DFT results

ωB97M-V//r2SCAN+rVV10 gives HCOOH adsorbed on bare anatase TiO2(101) (coverage 0.86 per nm², intact) an adsorption energy (negative if bound) of -1.20 eV.

rev-vdW-DF2//r2SCAN+rVV10 gives CH2 adsorbed on bare Si(100), with buckled dimers (p(2×2)) (coverage 0.85 per nm², intact) (remark: the same calculation in r2SCAN+rVV10 missed its lab check) an adsorption energy (negative if bound) of -4.87 eV.

r2SCAN+rVV10 gives CHF3 adsorbed on amorphous SiO2 with 4.1 OH per nm² (coverage 0.69 per nm², intact) (remark: this method missed its lab check; one small patch, and a learned potential made the glass; the surface is metastable, as it has a lower form) an adsorption energy (negative if bound) of -0.42 eV.

rev-vdW-DF2 gives EtSH adsorbed on Ir(111), with a quarter layer of O in fcc hollows (2×2) (molecularly adsorbed at 0.98 per nm²) (remark: not checked against measurements) an adsorption energy (negative if bound) of -1.65 eV.

RPBE-D3//r2SCAN+rVV10 predicts that atomic F adsorbed on a free monolayer of MoS2, with one top S in 16 missing (adsorbate density 0.72 nm^-2) (remark: not checked against measurements) has an adsorption energy (negative if bound) of -3.99 eV and an adsorption energy referenced to half a gas-phase F₂ molecule of -3.01 eV.

vdW-DF2 gives trifluoroacetylacetone (enol) adsorbed on bare cubic TaN(100), distorted (molecularly adsorbed at 0.65 per nm²) (remark: the same calculation in r2SCAN+rVV10 missed its lab check; the thin slab distorts; the surface is metastable, as it has a lower form) an adsorption energy (negative if bound) of -3.03 eV.

RPBE//rev-vdW-DF2 predicts that the H₂ adsorbate on Rh(111) precovered with ethylcyclopentadienyl at an areal density of 2.5 nm⁻² (slab cell with a surface area of 1.57 nm²) (remark: the same calculation in rev-vdW-DF2 missed its lab check on clean surfaces; an adsorbed state may be short-lived; it may split as it lands) has an adsorption energy E_ads (negative = bound) of 0.11 eV.

rev-vdW-DF2//r2SCAN+rVV10 gives adsorbed H₂S on clean GaAs(110) (molecularly adsorbed at 0.74 per nm²) (remark: the same calculation in r2SCAN+rVV10 missed its lab check) an adsorption energy (negative if bound) of -0.74 eV.

rev-vdW-DF2 predicts that SiHMe3 adsorbed on bare NiSi(010), in the setting Pnma, whose b is the shortest axis (molecularly adsorbed at 0.89 per nm²) (remark: not checked against measurements; the thin slab distorts; the surface is metastable, as it has a lower form) has an adsorption energy (negative if bound) of -0.70 eV.

r2SCAN+rVV10 predicts that RuCp2 adsorbed on bare bixbyite In2O3(111) (molecularly adsorbed at 0.56 per nm²) (remark: not checked against measurements) has an adsorption energy (negative if bound) of -1.16 eV.

HSE06-D3//r2SCAN+rVV10 gives InMe3 adsorbed on amorphous HfO2 with 6.7 F per nm² (molecularly adsorbed at 0.84 per nm²) (remark: not checked against measurements; one small patch, and a learned potential made the glass; the surface is metastable, as it has a lower form) an adsorption energy (negative if bound) of -1.38 eV.

rev-vdW-DF2 gives cyclo[C(CH3)CH2CH2CH2CH2CH] adsorbed on Mo(110) (remark: this method missed its lab check) an adsorption energy E_ads (negative = bound) of -1.53 eV and a formation energy (reference species: CH₄(g), H₂(g)) of 4.16 eV.